[r²SCAN] La8IrPt2C (space group P2/m): reflectance (450 nm) = 39 %, reflectance (550 nm) = 50 %, reflectance (633 nm) = 49 %, reflectance (650 nm) = 49 %
[r²SCAN] CaIrPd (space group Imma): bulk modulus = 140 GPa
[r²SCAN+rVV10] Ra2N2I (space group C2/c): formation energy = -1.08 eV per atom
[r²SCAN+rVV10] TaPtS5 (space group Cmcm): elastic constant (C11) = 176 GPa, elastic constant (C12) = 13.7 GPa, elastic constant (C13) = 43.4 GPa, elastic constant (C22) = 38.1 GPa, elastic constant (C23) = 16.9 GPa, elastic constant (C33) = 214 GPa
[r²SCAN] Ba3YMg4 (space group P4/mmm): permittivity at 633 nm (ε1) = -1.6, permittivity at 633 nm (ε2) = 11
[r²SCAN] MnCoPt2 (space group P4/mmm): reflectance (450 nm) = 63 %, reflectance (550 nm) = 62 %, reflectance (633 nm) = 60 %, reflectance (650 nm) = 60 %
[r²SCAN+rVV10] PtIrTe6 (space group R-3): nearest neighbours (Ir–Te) = 2.65 Å, nearest neighbours (Pt–Te) = 2.70 Å
[r²SCAN] La2GaSn (space group Amm2): calculated band gap with spin-orbit coupling = 0.00 eV
[r²SCAN+rVV10] AgRh4Te8 (space group F-43m): volume = 26.3 Å³ per atom
[r²SCAN+rVV10] InTi3Se6 (space group P-3m1): mean interband ε2 from 800 to 2500 nm = 17
[r²SCAN] TiPt14Cu (space group P4/mmm): states at Fermi level with spin-orbit coupling = 1.08 per eV per atom, cohesive energy with spin-orbit coupling = 5.30 eV/atom
[r²SCAN] Y4Pd12Cu (space group Im-3m): colour CIELAB (L*) = 79, colour CIELAB (a*) = -3, colour CIELAB (b*) = 1, colour CIELAB (C*) = 3
[r²SCAN] CaAg2Ge2 (space group P4/nmm): plasma frequency = 5.03 eV, rms Fermi velocity = 7.31 ×10⁵ m/s, resistivity times mean free path = 14.9 ×10⁻¹⁶ Ω m², lowest plasma frequency = 4.40 eV, highest plasma frequency = 5.32 eV, resistivity times mean free path along best axis = 13.2 ×10⁻¹⁶ Ω m²
[r²SCAN+rVV10] CsRbSiSeS2 (space group C2/m): mean electron effective mass = 1.30 electron masses
[r²SCAN] HfZr2Ru5Si2 (space group P4/mbm): mean interband ε2 from 800 to 2500 nm = 18
[r²SCAN] Sr2Au4In3Al (space group P-4m2): volume = 24.2 Å³ per atom